Computed values

r²SCAN run on calcium cobalt germanide (Ca2Co5Ge4) (Fmmm, orthorhombic) finished: formation energy = -0.24 eV per atom
r2SCAN+U run on Lu-211 (Pnma, orthorhombic) finished: Cu 3d orbital occupancy per atom = 9.2, normalized first moment of the occupied Cu 3d projected density of states about the VBM = -3.63 eV, O 2p orbital occupancy per atom = 5.1, normalized first moment of the occupied O 2p projected density of states about the VBM = -2.19 eV